Computed values

crystal	symmetry	functional	remark	m_h* (harmonic average over directions) [m_e]
KRb5Ag2Br4	C2/m	r2SCAN+SOC	doubtful	1.600